Simulation summary

reaction Hf(CH3)(NH3)Cp2* → Hf(NH3)Cp2* + CH3* on Hf/N-terminated HfN(100) by RPBE//rev-vdW-DF2 (remark: only an estimate, as no saddle converged) → activation barrier from the adsorbed reactant 0.33 eV